HSE06 gives trigonal Ba2CaSe3 in P-3m1 a computed band-gap energy of 2.77 eV.
OFR2 predicts that Y2CuAu in Fm-3m has a computed band-gap energy of 0.00 eV.
HISS+SOC predicts that monoclinic Cd2HgSe3 in Cm has a computed band-gap energy of 0.99 eV.
r2SCAN gives tetragonal CrNi2Ag in P4/mmm (at 10 GPa) a computed band-gap energy of 0.00 eV.